Calculated properties

The band of the umbrella of CH3 bonded to N (mixed with the antisymmetric deformation of CH3 bonded to N; 6 modes per cell) at the reacting site after the step Si-H* + Hf(NMe2)4 → Si-Hf(NMe2)3* + HNMe2 on hydrogen-terminated Si-face 4H-SiC(0001) surface (one H on each surface Si) (slab model with a cell area of 1.0 nm²) was studied in PBEsol (remark: not checked against measurements; the product may have lower forms), where its I_IR per cell (E ⊥ surface) equals 5.4 km/mol.
Within harmonic transition-state theory on optB88-vdW//rev-vdW-DF2, the surface dissociation step CN(ad) → C(ad) + N(ad) on CoSi2(110), Co/Si termination (remark: the same calculation in rev-vdW-DF2 missed its lab check on barriers) is found to have a log10(k_f/s⁻¹) at 200 °C of -0.5, a log10(k_f/s⁻¹) at 300 °C of 1.8, a log10(k_f/s⁻¹) at 400 °C of 3.4 and a 300 °C reverse rate constant per site at unit coverages, log10(k/s⁻¹) of 4.1.
The etch step (*N)2(*NH)Si(OH) + H2O(g) → (*N)2Si(OH)2···*NH2 (H2O adding across the Si-N back bond (to *NH)) on amorphous Si3N4 with 4.3 NH2 and 4.3 NH per nm² (at the Si that starts bonded to O at 1.64, N at 1.71, N at 1.79 and N at 1.86 Å, 1.16 nm² cell) was studied in r2SCAN+rVV10 (remark: one patch of a glass that a learned potential made; one site of one small amorphous model; other bonds change too; the surface is metastable, as it has a lower form), where its ZPE(TS) − ZPE(adsorbed reactant) equals -0.11 eV and its transition-state ZPVE relative to that of the separated reactants equals 0.00 eV.
Strontium replacing zinc in rhombohedral ZnInGaO4 (R3m) (ordered model, q = 0, defect density 1e20 cm⁻³, orientational average) was studied in r2SCAN + T-matrix and Boltzmann transport (remark: this method missed its lab check; the real, disordered material conducts heat much less well), where its lattice thermal conductivity κ_L at 200 K equals 23.5 W/(m K), its lattice thermal conductivity κ_L at 400 K equals 11.9 W/(m K) and its lattice thermal conductivity κ_L at 600 K equals 8.07 W/(m K).
H2O on Cp-precovered Rh(211) (1.7 Cp/nm²) (periodic surface cell of 1.78 square nanometres) was studied in rev-vdW-DF2 (remark: this method missed its lab check on clean surfaces; the search may have missed a lower arrangement of the layer), where its ΔE_ads (negative for stable adsorption) equals -0.63 eV.
the reaction Si2Cl6* → 2 SiCl3* on Ni/Si-terminated NiSi(111) precovered with 1.9 Me-amd per nm² (1.54 nm² cell, Me-amd: N,N'-dimethylacetamidinate) was studied in harmonic transition-state theory on RPBE//rev-vdW-DF2 (remark: the search may have missed a lower arrangement of the layer; only an estimate, as no saddle converged; may be too fast, as any rise to the separated fragments isn't counted; the reactant is unbound in this method, so this means little), where its log10(k_f/s⁻¹) at 200 °C equals -0.8, its log10(k_f/s⁻¹) at 300 °C equals 1.5 and its log10(k_f/s⁻¹) at 400 °C equals 3.1.
(001)-oriented polar orthorhombic HfO2 (space group Pca2_1) between short-circuited titanium-terminated TiN(111) electrodes (8 cation planes thick, rock-salt TiN strained to fit the film, abrupt single-domain model, polarization counted from cubic fluorite, with 1 O removed for each outermost cation at its top interface, at the bottom electrode) was studied in PBEsol on r2SCAN+rVV10 geometries (remark: the same calculation in r2SCAN+rVV10 missed its lab check; electrons in the film probably pin an interface's barrier; includes any change in the interface's bonding), where its n-type SBH difference between polarization states (away from minus toward the electrode) equals -0.27 eV.
Within PBEsol, a Nb adatom on Pt(111) (remark: the same calculation in r2SCAN+rVV10 missed its lab check on metal adatoms) is found to have an E_b of the adatom relative to the free atom (negative = bound) of -7.635 eV.
Within PW6B95-D3(BJ)//ωB97X-D3(BJ), the gas-phase ligand exchange IrCl(CO)3 + SiH2Cl2 → IrH(CO)3 + SiHCl3 (remark: not checked against measurements) is found to have an enthalpy of the singlet transition state for step 1 of 2 relative to the separated reactants at 298 K of 20.2 kJ/mol.
Within DD-r2SCAN, a pair made of sulfur replacing oxygen and an oxygen-site vacancy in monoclinic HfO2 (first O site 3-coordinate by Hf, mean 2.08 Å, second O site 3-coordinate by Hf, mean 2.08 Å, spin-only moments 1 μB (charge -1) and 0 μB (charge -2)) (remark: it has rearranged away from the named sites; one charge is never the lowest (negative U); such values missed their lab check) is found to have a Franck-Condon photoionization energy for electron release from charge -2 of 1.45 eV.
A pair made of germanium replacing lanthanum and the oxygen self-interstitial in A-type La2O3 (charge 0, spin 1/2, about C1 symmetry, nucleus: O with 1 Ge at 1.76 Å and 3 La at 2.55 to 3.11 Å, part of the defect, 2.19 Å from the atom with the most spin) was studied in r2SCAN on HSE06 geometries (remark: this charge is never the stable one; in a test radical the isotropic part was over 25% off the all-electron value), where its ¹⁷O isotropic hyperfine coupling constant equals -82.8 MHz and its ¹⁷O anisotropic hfi parameter (A∥ − a)/2 equals -64.8 MHz.
A ruthenium interstitial defect in cubic ordered Ga0.75Al0.25P (P-43m) (ordered alloy) was studied in r²SCAN (remark: the spin is unsure; a lower state may be missing), where its local magnetic moment on the Ru atom in charge state 0, within its PAW sphere equals 1.41 μ_B and its local magnetic moment on the Ru atom in charge state -1, within its PAW sphere equals 0.70 μ_B.
Within LAK on r2SCAN geometries, an In atom (bonded to 6 O; 3.79 Å from the defect) at an O vacancy holding two H (charge 0; as two H on metals; the missing O was bonded to 1 In and 2 Ga; nearest metals Ga at 1.9 Å, Ga at 2.0 Å, In at 2.5 Å, In at 3.1 Å and In at 3.3 Å) in a-In-Ga-O (cation ratio In:Ga = 2:1) (remark: such values missed their lab check, which had only other elements; a learned potential made the glass) is found to have a C_Q(¹¹⁵In) of -230 MHz.
a short-circuited Ru(0001)/Hf0.5Zr0.5O2(100)/Ru(0001) capacitor with a tetragonal (P42/nmc) film (8 cation planes thick, ordered alloy, clamped to the polar phase's lattice, pseudocubic indices, fourfold axis in the plane along the polar phase's long axis, hcp Ru strained to fit the film, abrupt single-domain model, at the narrower of its two interfaces) was studied in r2SCAN+rVV10 (remark: not checked against measurements; the electrode is strained by up to 5.9%; the film reconstructed here), where its surface density of contacts between the film's O and the electrode's Ru equals 10.1 per nm², its minimum d(O–Ru) across the interface (film O, electrode Ru) equals 2.00 angstrom, its mean separation of film O and electrode Ru atoms in contact across the interface equals 2.08 angstrom, its surface density of contacts between the film's Zr and the electrode's Ru equals 15.1 per nm², its minimum d(Zr–Ru) across the interface (film Zr, electrode Ru) equals 2.74 angstrom and its mean separation of film Zr and electrode Ru atoms in contact across the interface equals 3.34 angstrom.
the Ruddlesden-Popper phase Sr5Ti4O13 with 1 Al-for-Ti and 1 Nb-for-Ti substitutions per 2 formula units (minimum-energy arrangement found, unstressed, space group C2, Ruddlesden-Popper parent axes a ≤ b) was studied in LDA (remark: not checked against measurements), where its lattice parameter a equals 3.846 angstrom, its unit cell parameter b equals 3.846 angstrom, its c-axis length equals 35.559 angstrom, its volume per formula unit equals 262.95 Å3 and its average bond angle at anions shared by neighboring octahedra equals 175.4 degrees.
the reaction MoCl4* → MoCl3* + Cl* on Si-terminated tetragonal MoSi2(112) precovered with 16.9 Si per nm² (1.24 nm² cell) was studied in r2SCAN+rVV10//rev-vdW-DF2 (remark: the same calculation in rev-vdW-DF2 missed its lab check on clean surfaces' barriers; the layer has a lower arrangement that the search missed; the surface itself rearranges; counts from the reactant's rearranged layer; the barrier may be too low, as DFT didn't follow the whole path; the clean surface's value is doubtful), where its ΔE_TS relative to the clean surface (gas-phase reference for both) equals -0.05 eV.
La on Ta's site in Ta2C (P-3m1) (rich limits set by the pure elements or spontaneous vacancies, ignoring other compounds) was studied in PBEsol on r2SCAN geometries (remark: not checked against measurements), where its defect formation energy of dissolved La, Ta-rich chemical potentials, bulk La reference equals 4.43 eV and its defect formation energy of dissolved La, C-rich chemical potentials, bulk La reference equals 3.43 eV.
Cu on Zr's site in monoclinic ZrO2 (P21/c) (net spin 1 μB at charge 0 and 0 μB at charge -1) was studied in HSE06 (remark: the spin is unsure; a lower electronic state was found; the host also self-traps holes; such energies were too low in their lab check), where its E_opt (vertical), hole photoionization to the valence band from charge 0 equals 2.58 eV.
Within r²SCAN, an In atom (neighbours O at 2.05, 2.14, 2.20 and 2.42 Å; H at 1.74 Å; nearest metal Ga at 3.24 Å; 1.74 Å from the defect) at an O vacancy with one H 2.1 Å away (charge -1; as H on metal; the missing O was bonded to 2 In and 1 Ga; the metals nearest to the vacant site are Ga at 1.6 Å, In at 2.0 Å, In at 2.2 Å, In at 3.7 Å and Ga at 3.7 Å) in a-In-Ga-O (cation ratio In:Ga = 1:1) (remark: not checked against measurements; a learned potential made the glass; it may ionize in a larger cell; metals trap two of the electrons, and in HSE06 such forms are almost never as stable as charge +1; without the cell's charged background, about 0.2 eV higher per unit of positive charge; with the core hole its sign may differ) is found to have an initial-state ΔBE(In 1s) vs. the In mean in the defect-free film of 0.04 eV and a ΔE_B(In 1s, initial state) with respect to the same site in the defect-free cell of -0.25 eV.
Nitrogen replacing oxygen in rock salt MgO (charge +4, Cs symmetry, local vibrational mode: the 3rd highest of 4, mainly a stretch of Mg-N) was studied in r²SCAN (remark: may lie within the host's longitudinal optical band), where its squared amplitude of the normalized mass-weighted eigenvector on an O atom close to the defect equals 0.44, its mode KE fraction on one Mg (1.96 Å from defect N) equals 0.26 and its mode kinetic energy fraction on the defect N equals 0.10.
Within r2SCAN-D4//ωB97X-D3(BJ), the gas-phase protolysis Hf(N(CH3)2)4 + (CH3)2NNH2 → Hf(CH3N(CH3)NH)(N(CH3)2)3 + HN(CH3)2 (remark: the same calculation in ωB97M-V missed its lab check on activation energies) is found to have a H(TS) − H(separated reactants) at 298 K on the singlet (S = 0) surface of -30.6 kJ/mol.
Within PBE0-D3(BJ)/SMD//B3LYP-D4, Si nitride Si-N scission by H3PO4 (Si(NH2)2F-NHSiH3 cluster, aqueous phase) (6 extra explicit H2O, [etchant] = 1 M, associative pathway) (remark: this method missed its lab check; in ωB97M-V/SMD it lies below a neighboring minimum, so is no barrier from that side) is found to have a Gibbs energy of the hydrogen-transfer transition state TS5 referenced to infinitely separated reactants at 25 °C of -64.4 kJ/mol.
Within HSE06, an O vacancy with added F near the interface of orthorhombic Hf0.5Zr0.5O2(100) on amorphous Al2O3 (at a depth of 0.0 Å in amorphous Al2O3 from interface 1) (remark: one site in one model; a metastable level; the glass itself may hold the carrier; this method missed its lab check) is found to have a position of the +1/0 level above the valence-band top of orthorhombic Hf0.5Zr0.5O2 of 5.30 eV and a position of the 0/-1 level above the valence-band top of orthorhombic Hf0.5Zr0.5O2 of 5.27 eV.
Within r²SCAN, Hf0.5Zr0.5O2 (Pca2₁) (ε = -3% (biaxial), (101) film, Hf16Zr16O64 SQS supercell, uniform P reversal, spacer and polar layers trading places) (remark: not checked against measurements; probably an upper bound) is found to have a switching barrier E_b of 16.4 meV per formula unit.
Iron replacing boron in zinc blende BN (charge -1, spin 2, about D2d symmetry, nucleus: Fe with 4 N at 1.84 Å, part of the defect and with the most spin) was studied in r2SCAN on HSE06 geometries, where its local spin population from Voronoi analysis equals 3.209 electrons.
Within DD-PBE0 on HSE06 geometries, osmium replacing tin in rutile SnO2 (charge +1, spin 3/2, about D2h symmetry, nucleus: Sn with 6 O at 2.05 to 2.11 Å, 3.21 Å from the atom with the most spin, mean of 2 alike) is found to have a local spin population from Voronoi analysis of 0.015 electrons.
Within HSE06, missing O atom with N added, near the boundary of amorphous SiO2 on amorphous InGaZnO4 (model 2) (at a depth of 2.3 Å in amorphous InGaZnO4 from interface 1) (remark: one site in one model; this method missed its lab check) is found to have an isotropic hyperfine coupling constant A_iso of the 14N nucleus with the most spin density, charge state +4 of 31.1 MHz.
Within PBEsol ΔSCF on r2SCAN+rVV10 geometries, a Co atom (in C11H10Co2O5; bonded to 4 C and Co, and to 2 W of the surface) of the adsorbed product of the step CCTBA → CO* + C11H10Co2O5* (CCTBA dissociates at its Co-C bond) on clean W(110) (surface concentration Γ = 0.88 nm⁻²) (remark: its lab check passed, but had no case like this; its calibration, in a metal, may not carry over; the product may have lower forms; less sure for a transition metal in a compound) is found to have a Co 2p3/2 core-level binding energy relative to E_F (calibrated against one experimental peak) of 778.95 eV.
Within BEEF-vdW on rev-vdW-DF2 geometries, an ordered monolayer of the amine C6H7N (R-NH2 → RNH2*, R = phenyl) on clean AlN(10-10) surface (remark: not checked against measurements; a small difference, which magnifies errors; at one density or more, protons moved, so the layer isn't quite the equation's product) is found to have a ΔE per added molecule (2.59 → 3.24 molecules/nm², ΔE < 0 favorable) of -2.9 eV and a ΔE per added molecule (3.24 → 4.32 molecules/nm², ΔE < 0 favorable) of -1.6 eV.
An O atom (bonded to 2 Si at 1.59 to 1.66 Å with an angle of 150°; 2.5 Å from the defect's centre; 1.0 Å into the amorphous SiO2 from the Si0.75Ge0.25/SiO2 interface at the channel's upper face) at an O vacancy with added F (charge -1; 0.6 Å into the amorphous SiO2 from the Si0.75Ge0.25/SiO2 interface at the channel's upper face) in a stack of HfO2/SiO2 on strained Si0.75Ge0.25(001) with the in-plane lattice constant of Si was studied in HSE06 ΔSCF (remark: atoms' shifts narrowly missed their lab check; one small model of the interface; the alloy is an ordered stand-in), where its shift in the oxygen 1s binding energy from its average in the interior of the amorphous SiO2 on the channel's upper face in the structure without the defect equals -1.00 eV.
Within r2SCAN-D4/SMD//B3LYP-D4, aqueous Si-Cl bond breaking on post-halogen-etch Si (Si(SiH3)3-Cl cluster) with HF as the attacking species (4 additional explicit water molecules, 1 M etchant, direct pathway without an adduct, not the lowest path found) (remark: this method missed its lab check) is found to have a Gibbs free energy of activation ΔG‡ at 25 °C for the greatest climb from the reactants or any previously reached minimum of 38.4 kJ/mol.
Within PBE0-D3(BJ)/SMD//B3LYP-D4 with no outer waters, Cd(H2PO4)(H2O)5+ + H2PO4- = Cd(H2PO4)2(H2O)4 + H2O (aqueous) (ligand, in any protonation state: phosphate) (remark: the same calculation in ωB97M-V/SMD missed its lab check; the method's mean absolute error on like measurements is 10.0 log units) is found to have a lg K for complex formation at 25 °C of 7.8.